{"formula": "Cu3Au-type TiPt3", "case": "Cu-for-Ti substitution, 1 in 8", "xc": "HSE06 hybrid DFT", "remark": "doubtful", "energy of substitution [eV]": 2.15}
{"formula": "tetragonal ScTiPd6", "sg": "No. 123", "case": "Au-for-Pd substitution (next to 8 Pd and 4 Ti), 1 in 24", "xc": "HSE06 hybrid DFT", "remark": "doubtful", "energy of substitution [eV]": 0.09}
{"formula": "Ba2AlSbO6", "sg": "Fm-3m", "case": "Zn substituting for Al, 1 in 4", "xc": "GGA-PBEsol", "energy of substitution [eV]": 5.33}
{"formula": "TiRu4Al3", "sg": "I4/mmm", "case": "Mn substituting for Ru, 1 in 16", "xc": "GGA-PBEsol", "remark": "doubtful", "energy of substitution [eV]": 0.71}